First-principles data

1. LaScAl₂ (P4/mmm), (110) surface, 5.0 Å thick layer: DFT-LDA E_vac − EF 3.13 eV
2. RbKAuSb (P2₁/m), neutral V_K center, 32-atom supercell, referenced to the pure elements: HSE06 hybrid DFT (remark: doubtful: it includes the strain energy of another functional's geometry) ΔEf 1.66 eV
3. HgAl₂Te₄ (I-4), In_Al center (site 2 of 2), sublattice concentration 1/10: r2SCAN meta-GGA lattice parameter a 6.226 Å, unit cell dimension c 12.00 Å, mean dopant–neighbour distance over the 4 closest atoms 2.811 Å, per-atom volume change ΔV/V0 0.758 %
4. Cu2HgSiSe4 (I-42m), neutral Hg vacancy, 32-atom cell: r2SCAN meta-GGA mean outward NN displacement Δr around the defect -0.228 Å, maximum host-atom displacement 0.242 Å
5. TiSnS4 (P21/c): r2SCAN meta-GGA E_form -0.76 eV atom⁻¹
6. Ta₂Sn₃S₂Se₈ (P3m1): r2SCAN meta-GGA average DOS within approximately ±0.4 eV of the Fermi level 0.300 states/eV per atom
7. RuRh3Co2 (P3m1), (11-20) surface, 7.9 Å film: r2SCAN meta-GGA E_vac − EF 4.43 eV
8. FeCo₅Al₆ (Cmmm), (010) surface, 12.0 Å thick layer: DFT (PBEsol) γ_surf 2.59 J/m²
9. Ti4CuNi (P4/mmm): r2SCAN meta-GGA lattice parameter a 2.960 Å, unit cell dimension c 10.17 Å, mass density 5.849 g/cm^3, mean distance to the closest neighbouring atom 2.644 Å, mean nearest-neighbour (NN) distance of copper for a coordination number of 8 2.690 Å
10. Ga₄AlP₃As₂ (F222): HSE06 hybrid DFT calculated band-gap energy 2.17 eV
11. ZrSe₂Cl₂, F_Cl center in a sheet, 25% F doping: HSE06 hybrid DFT (remark: doubtful) VBM depth below vacuum 6.37 eV
12. Au3GaSn (P21/m), (010) surface, 8.4 Å film: WC (remark: doubtful: it includes the strain energy of another functional's geometry) γ_surf 0.95 J/m²
13. W2MoAl (Ama2), V substituting for Mo, 1 in 8: r2SCAN meta-GGA lattice parameter a 4.983 Å, cell length b 6.991 Å, unit cell dimension c 6.992 Å, mean dopant–neighbour distance over the 14 closest atoms 2.868 Å, per-atom volume change ΔV/V0 -0.427 %
14. La₂Pd₃PtAgGa₃ (Cm): r2SCAN meta-GGA average DOS within approximately ±0.4 eV of the Fermi level 0.541 states/eV per atom
15. NiCu (C2/m), (001) surface, 12.7 Å thick layer: DFT (PBEsol) (remark: doubtful) spin polarisation of the electronic states near the Fermi level -21.51 %
16. Be2BO3F (R-3c), N substituting for O, 1 in 18: DFT (PBEsol) net spin magnetisation per cell 1 Bohr magnetons, highest spin magnetic moment among all atomic sites 0.465 Bohr magnetons
17. Zr₃TiS₈ (R-3m), freestanding sheet, 3 monolayers: r2SCAN+D3(BJ) calculated lowest direct band-gap energy E_dir 0.881 eV
18. B₅As₃Sb₂ (C2), (100) surface, 7.8 Å thick layer: HSE06 hybrid DFT (remark: doubtful: it includes the strain energy of another functional's geometry) γ_surf 1.72 J/m²
19. Sr₆SeTe₅ (C2/m), (010) surface, 13.9 Å thick layer: HSE12s VBM depth below vacuum 4.71 eV
20. LaRhPF (P4/nmm), neutral V_F center, 32-atom simulation cell: r2SCAN+D3(BJ)-ATM+SOC average DOS within approximately ±0.4 eV of the Fermi level 0.503 states/eV per atom
21. Mg2Hf2Pt4SbAs3 (C2): PET-OMAD-S (machine-learned potential) shear sound speed (polycrystalline) 1.849 km/s, θD from elastic constants 230.0 K
22. In₅Al₃P₇As (R3m), neutral As_P center (site 2 of 7), 64-atom simulation cell: HSE06 hybrid DFT calculated largest spacing between adjacent energy levels near the Fermi level 1.463 eV, calculated gap between the highest occupied and lowest unoccupied levels 1.463 eV
23. ZrMnP (Pnma): r2SCAN meta-GGA average DOS within approximately ±0.4 eV of the Fermi level 0.386 states/eV per atom, spin polarisation of the electronic states near the Fermi level -14.59 %, highest spin magnetic moment among all atomic sites 2.567 Bohr magnetons
24. Sc₂AsSe (P4/mmm), neutral As_Se center, 32-atom supercell, referenced to the pure elements: r2SCAN+SOC ΔEf 0.37 eV